When CrB-type VB is calculated with r2SCAN (remark: not checked against measurements), the ballistic conductance per unit area across the (111) plane is 0.542 ×10¹⁵ S/m² and the mean ballistic G/A, averaged over all planes is 0.561 ×10¹⁵ S/m².

We ran r2SCAN + SOC on K₂Hg₇ (space group No. 164) (r2SCAN-optimized geometry) and found that its ballistic conductance per unit area across the (0001) plane is 0.286 ×10¹⁵ S/m², its ballistic conductance per unit area across the (101̄0) plane is 0.304 ×10¹⁵ S/m², its ballistic conductance per unit area across the (112̄0) plane is 0.312 ×10¹⁵ S/m² and its ballistic conductance per unit area across the (101̄1) plane is 0.319 ×10¹⁵ S/m².

We ran r2SCAN on SrCu2As2 (space group I4/mmm) (r2SCAN structure) and found that its ballistic conductance per unit area across the (001) plane is 0.339 ×10¹⁵ S/m², its ballistic conductance per unit area across the (100) plane is 0.412 ×10¹⁵ S/m², its ballistic conductance per unit area across the (110) plane is 0.412 ×10¹⁵ S/m², its ballistic conductance per unit area across the (101) plane is 0.399 ×10¹⁵ S/m² and its ballistic conductance per unit area across the (111) plane is 0.409 ×10¹⁵ S/m².

We ran r2SCAN on TaOsTe₄ (space group No. 31) (crystal structure from r²SCAN, cell edges a, b, c in order of increasing length) (remark: without dispersion, so weakly bound layers or chains may lie too far apart) and found that its ballistic conductance per unit area across the (001) plane is 0.0411 ×10¹⁵ S/m², its ballistic conductance per unit area across the (100) plane is 0.190 ×10¹⁵ S/m², its ballistic conductance per unit area across the (010) plane is 0.0784 ×10¹⁵ S/m², its ballistic conductance per unit area across the (110) plane is 0.183 ×10¹⁵ S/m², its ballistic conductance per unit area across the (101) plane is 0.184 ×10¹⁵ S/m² and its ballistic conductance per unit area across the (011) plane is 0.0679 ×10¹⁵ S/m².

When SrAuIn (space group No. 62) (geometry optimized at the r²SCAN level, axis convention b < a < c) is calculated with r2SCAN + SOC, the ballistic conductance per unit area across the (111) plane is 0.276 ×10¹⁵ S/m².

When NiSi (space group No. 59) (crystal structure from r²SCAN, cell edges a, b, c in order of increasing length) is calculated with r2SCAN, the ballistic conductance per unit area across the (111) plane is 0.543 ×10¹⁵ S/m².

When shandite-type Pd₃Pb₂Se₂ (r2SCAN-optimized geometry) is calculated with r2SCAN, the ballistic conductance per unit area across the (0001) plane is 0.198 ×10¹⁵ S/m², the ballistic conductance per unit area across the (101̄0) plane is 0.173 ×10¹⁵ S/m², the ballistic conductance per unit area across the (112̄0) plane is 0.170 ×10¹⁵ S/m² and the ballistic conductance per unit area across the (101̄1) plane is 0.178 ×10¹⁵ S/m².

We ran HSE06 on MgAl2Si2 (space group P-3m1) (r2SCAN structure) and found that its ballistic conductance per unit area across the (0001) plane is 0.0915 ×10¹⁵ S/m², its ballistic conductance per unit area across the (101̄0) plane is 0.0723 ×10¹⁵ S/m², its ballistic conductance per unit area across the (112̄0) plane is 0.0723 ×10¹⁵ S/m² and its ballistic conductance per unit area across the (101̄1) plane is 0.0794 ×10¹⁵ S/m².

When AuGa2 (space group Fm-3m) (r2SCAN structure) is calculated with r2SCAN + SOC, the ballistic conductance per unit area across the (001) plane is 0.650 ×10¹⁵ S/m², the ballistic conductance per unit area across the (110) plane is 0.661 ×10¹⁵ S/m² and the ballistic conductance per unit area across the (111) plane is 0.689 ×10¹⁵ S/m².

When B2 ScRu (space group Pm-3m) (r2SCAN structure) is calculated with r2SCAN, the ballistic conductance per unit area across the (001) plane is 1.03 ×10¹⁵ S/m², the ballistic conductance per unit area across the (110) plane is 1.17 ×10¹⁵ S/m² and the ballistic conductance per unit area across the (111) plane is 1.22 ×10¹⁵ S/m².

When CaPtGa (space group No. 62) (geometry optimized at the r²SCAN level, axis convention b < a < c) is calculated with r2SCAN, the ballistic conductance per unit area across the (111) plane is 0.574 ×10¹⁵ S/m².

When Li₃Au (space group No. 225) (r2SCAN-optimized geometry) is calculated with HSE06 (remark: the lattice has imaginary phonons at 295 K in one or more functionals), the ballistic conductance per unit area across the (001) plane is 0.650 ×10¹⁵ S/m², the ballistic conductance per unit area across the (110) plane is 0.590 ×10¹⁵ S/m² and the ballistic conductance per unit area across the (111) plane is 0.630 ×10¹⁵ S/m².

When B2 ScAl (space group Pm-3m) is calculated with RPBE (remark: not checked against measurements), the ballistic conductance per unit area across the (001) plane is 0.378 ×10¹⁵ S/m², the ballistic conductance per unit area across the (110) plane is 0.387 ×10¹⁵ S/m², the ballistic conductance per unit area across the (111) plane is 0.380 ×10¹⁵ S/m² and the mean ballistic G/A, averaged over all planes is 0.383 ×10¹⁵ S/m².

We ran PBEsol on LuPtGa (space group Pnma) (r2SCAN structure, axes b < a < c) and found that its ballistic conductance per unit area across the (001) plane is 0.394 ×10¹⁵ S/m², its ballistic conductance per unit area across the (100) plane is 0.603 ×10¹⁵ S/m², its ballistic conductance per unit area across the (010) plane is 0.540 ×10¹⁵ S/m², its ballistic conductance per unit area across the (110) plane is 0.585 ×10¹⁵ S/m², its ballistic conductance per unit area across the (101) plane is 0.548 ×10¹⁵ S/m² and its ballistic conductance per unit area across the (011) plane is 0.510 ×10¹⁵ S/m².

When AlB2-type VB₂ is calculated with HSE06 (remark: not checked against measurements; this method has a lower state, which isn't used), the ballistic conductance per unit area across the (0001) plane is 1.15 ×10¹⁵ S/m², the ballistic conductance per unit area across the (101̄0) plane is 0.919 ×10¹⁵ S/m², the ballistic conductance per unit area across the (112̄0) plane is 0.918 ×10¹⁵ S/m², the ballistic conductance per unit area across the (101̄1) plane is 0.994 ×10¹⁵ S/m² and the mean ballistic G/A, averaged over all planes is 0.985 ×10¹⁵ S/m².

We ran HSE06 on SrPdSn₃ (space group No. 107) (r2SCAN-optimized geometry) and found that its ballistic conductance per unit area across the (001) plane is 0.309 ×10¹⁵ S/m², its ballistic conductance per unit area across the (100) plane is 0.417 ×10¹⁵ S/m², its ballistic conductance per unit area across the (110) plane is 0.417 ×10¹⁵ S/m², its ballistic conductance per unit area across the (101) plane is 0.410 ×10¹⁵ S/m² and its ballistic conductance per unit area across the (111) plane is 0.412 ×10¹⁵ S/m².

We ran RPBE on Pd₂B (space group No. 58) (remark: not checked against measurements) and found that its ballistic conductance per unit area across the (001) plane is 0.434 ×10¹⁵ S/m², its ballistic conductance per unit area across the (100) plane is 0.590 ×10¹⁵ S/m², its ballistic conductance per unit area across the (010) plane is 0.858 ×10¹⁵ S/m², its ballistic conductance per unit area across the (110) plane is 0.699 ×10¹⁵ S/m², its ballistic conductance per unit area across the (101) plane is 0.518 ×10¹⁵ S/m² and its ballistic conductance per unit area across the (011) plane is 0.550 ×10¹⁵ S/m².

When D022 HfGa₃ is calculated with r2SCAN (remark: not checked against measurements), the ballistic conductance per unit area across the (001) plane is 0.463 ×10¹⁵ S/m², the ballistic conductance per unit area across the (100) plane is 0.526 ×10¹⁵ S/m², the ballistic conductance per unit area across the (110) plane is 0.480 ×10¹⁵ S/m², the ballistic conductance per unit area across the (101) plane is 0.525 ×10¹⁵ S/m², the ballistic conductance per unit area across the (111) plane is 0.484 ×10¹⁵ S/m² and the mean ballistic G/A, averaged over all planes is 0.499 ×10¹⁵ S/m².

When ZrIr (space group No. 63) (r2SCAN-relaxed structure, a < c < b) is calculated with LAK, the ballistic conductance per unit area across the (111) plane is 0.546 ×10¹⁵ S/m².

We ran r2SCAN on ScRuP (space group No. 189) (r2SCAN-optimized geometry) and found that its ballistic conductance per unit area across the (0001) plane is 0.811 ×10¹⁵ S/m², its ballistic conductance per unit area across the (101̄0) plane is 0.139 ×10¹⁵ S/m², its ballistic conductance per unit area across the (112̄0) plane is 0.138 ×10¹⁵ S/m² and its ballistic conductance per unit area across the (101̄1) plane is 0.688 ×10¹⁵ S/m².

When Re3N (space group P-6m2) is calculated with HSE06 (remark: not checked against measurements), the ballistic conductance per unit area across the (0001) plane is 0.977 ×10¹⁵ S/m², the ballistic conductance per unit area across the (101̄0) plane is 0.707 ×10¹⁵ S/m², the ballistic conductance per unit area across the (112̄0) plane is 0.717 ×10¹⁵ S/m², the ballistic conductance per unit area across the (101̄1) plane is 0.794 ×10¹⁵ S/m² and the mean ballistic G/A, averaged over all planes is 0.860 ×10¹⁵ S/m².

We ran r2SCAN on Ba₅Ga₅Sn (space group No. 187) (r2SCAN-optimized geometry) and found that its ballistic conductance per unit area across the (0001) plane is 0.156 ×10¹⁵ S/m², its ballistic conductance per unit area across the (101̄0) plane is 0.189 ×10¹⁵ S/m², its ballistic conductance per unit area across the (112̄0) plane is 0.201 ×10¹⁵ S/m² and its ballistic conductance per unit area across the (101̄1) plane is 0.198 ×10¹⁵ S/m².

We ran PBEsol on Li₂Pd (space group No. 191) (r2SCAN-optimized geometry) (remark: the lattice has imaginary phonons at 295 K in one or more functionals) and found that its ballistic conductance per unit area across the (0001) plane is 0.832 ×10¹⁵ S/m², its ballistic conductance per unit area across the (101̄0) plane is 0.409 ×10¹⁵ S/m², its ballistic conductance per unit area across the (112̄0) plane is 0.395 ×10¹⁵ S/m² and its ballistic conductance per unit area across the (101̄1) plane is 0.716 ×10¹⁵ S/m².

We ran LAK on Hf₃Ge₂ (space group No. 127) (r2SCAN-optimized geometry) and found that its ballistic conductance per unit area across the (001) plane is 0.501 ×10¹⁵ S/m², its ballistic conductance per unit area across the (100) plane is 0.427 ×10¹⁵ S/m², its ballistic conductance per unit area across the (110) plane is 0.400 ×10¹⁵ S/m², its ballistic conductance per unit area across the (101) plane is 0.501 ×10¹⁵ S/m² and its ballistic conductance per unit area across the (111) plane is 0.489 ×10¹⁵ S/m².